First-principles data

interfacial Pd in the Rh(111)/SiO2(0001) coincidence interface (crystalline SiO2, α-quartz structure, O-terminated), A = 0.81 nm² per solute, coincidence lattice of 13:4 surface meshes, azimuthal rotation 13.9°, SiO2 strained by -1.5% and -1.5% by RPBE (remark: not checked against measurements; an idealized interface, with no sites tried inside the SiO2) -> E_seg at the most favorable segregation site, relative to a substitutional site in bulk Rh (negative if bound) -0.54 eV
Sn-doped Σ5 (001) twist grain boundary in fcc Rh, one segregated atom for every 0.72 nm² of boundary by RPBE (remark: the same calculation in r2SCAN missed its lab check) -> E_seg at the most favorable segregation site, relative to a substitutional site in bulk Rh (negative if bound) -0.52 eV
Ta at the coincidence interface of Rh(111) with bcc Ta(110), solute on the most compressed Rh site, 1 solute per 0.75 nm², 6:5 surface-cell match, 19.5° rotation, Ta strained -0.4% and -2.4% by r2SCAN meta-GGA (remark: not checked against measurements; an idealized interface, with no sites tried inside the Ta) -> solute binding energy relative to a substitutional site in bulk Rh, negative if bound 0.15 eV